DFT results

[r2SCAN + Boltzmann transport with a constant relaxation time] hexagonal PbTaSe2 [P-6m2, hexagonal], geometry optimized at the r²SCAN level (remark: this method missed its lab check on Hall coefficients for a constant mean free path; the lattice has imaginary phonons at 295 K in one or more functionals; a component's sign depends on the scattering that is assumed; so anisotropic that a polycrystal's value can lie far from the mean): ordinary R_H (B ∥ a, B → 0, 295 K) = 1.58 ×10⁻¹⁰ m³/C, low-field ordinary Hall coefficient R_H at 295 K for B ∥ c = -0.585 ×10⁻¹⁰ m³/C, directionally averaged low-field Hall coefficient R_0 at T = 295 K = 0.857 ×10⁻¹⁰ m³/C
[r2SCAN + Boltzmann transport with a constant relaxation time] orthorhombic WAlB (tungsten aluminium boride) [Cmcm, orthorhombic], crystal structure from r2SCAN, cell edges c, a, b in order of increasing length (remark: this method missed its lab check on Hall coefficients for a constant mean free path; a component's sign depends on the scattering that is assumed; so anisotropic that a polycrystal's value can lie far from the mean): ordinary R_H (B ∥ a, B → 0, 295 K) = -9.86 ×10⁻¹⁰ m³/C, normal Hall coefficient at 295 K (low field along b, negative for n-type conduction) = -1.98 ×10⁻¹⁰ m³/C, low-field ordinary Hall coefficient R_H at 295 K for B ∥ c = -6.43 ×10⁻¹⁰ m³/C, directionally averaged low-field Hall coefficient R_0 at T = 295 K = -6.09 ×10⁻¹⁰ m³/C
[r2SCAN + Boltzmann transport with a constant relaxation time] Pd16S7 [I-43m], r2SCAN structure (remark: this method missed its lab check on Hall coefficients for a constant mean free path): normal Hall coefficient at 295 K (low field, negative for n-type conduction) = 13.2 ×10⁻¹⁰ m³/C
[LAK + Boltzmann transport with a constant relaxation time] hexagonal Lu5Ge3 [P63/mcm, hexagonal], geometry optimized at the r²SCAN level (remark: the same calculation in r2SCAN missed its lab check on Hall coefficients for a constant mean free path): ordinary R_H (B ∥ a, B → 0, 295 K) = -15.3 ×10⁻¹⁰ m³/C, low-field ordinary Hall coefficient R_H at 295 K for B ∥ c = -22.9 ×10⁻¹⁰ m³/C, directionally averaged low-field Hall coefficient R_0 at T = 295 K = -17.8 ×10⁻¹⁰ m³/C
[r2SCAN + SOC + Boltzmann transport with a constant mean free path] monoclinic Y5S7 [C2/m, monoclinic], r2SCAN-optimized geometry with lattice parameters b < c < a (remark: the same calculation in r2SCAN missed its lab check; a component's sign depends on the scattering that is assumed; so anisotropic that a polycrystal's value can lie far from the mean): directionally averaged low-field Hall coefficient R_0 at T = 295 K = -3.68 ×10⁻¹⁰ m³/C
[PBEsol + Boltzmann transport with a constant relaxation time] CaRh3B2 [P6/mmm], r2SCAN structure (remark: the same calculation in r2SCAN missed its lab check on Hall coefficients for a constant mean free path; a component's sign depends on the scattering that is assumed): ordinary R_H (B ∥ a, B → 0, 295 K) = 3.10 ×10⁻¹⁰ m³/C, low-field ordinary Hall coefficient R_H at 295 K for B ∥ c = 3.84 ×10⁻¹⁰ m³/C, directionally averaged low-field Hall coefficient R_0 at T = 295 K = 3.35 ×10⁻¹⁰ m³/C
[HSE06 + Boltzmann transport with a constant mean free path] monoclinic Pd2PbBi [Cm, monoclinic], crystal structure from r2SCAN, cell edges c, a, b in order of increasing length (remark: the same calculation in r2SCAN missed its lab check; the mean Hall coefficient's sign depends on the scattering that is assumed): directionally averaged low-field Hall coefficient R_0 at T = 295 K = 0.214 ×10⁻¹⁰ m³/C
[r2SCAN + Boltzmann transport with a constant mean free path] orthorhombic TaRhTe4 [Pmn21, orthorhombic], crystal structure from r²SCAN, cell edges a, b, c in order of increasing length (remark: this method missed its lab check; without dispersion, so weakly bound layers or chains may lie too far apart; its Fermi surface is small, so slight doping could change this greatly; the bands' parts of the mean Hall coefficient nearly cancel, so unequal scattering could change even its sign; so anisotropic that a polycrystal's value can lie far from the mean): ordinary R_H (B ∥ a, B → 0, 295 K) = 261 ×10⁻¹⁰ m³/C, normal Hall coefficient at 295 K (low field along b, negative for n-type conduction) = 135 ×10⁻¹⁰ m³/C, low-field ordinary Hall coefficient R_H at 295 K for B ∥ c = -110 ×10⁻¹⁰ m³/C, directionally averaged low-field Hall coefficient R_0 at T = 295 K = 95.4 ×10⁻¹⁰ m³/C